{"formula": "intermetallic TaMnFeSn", "sg": "F4̄3m", "case": "(110) slab, film 12.9 angstroms in thickness", "xc": "r2SCAN meta-GGA", "largest spin moment on one atom [μB]": 3.775}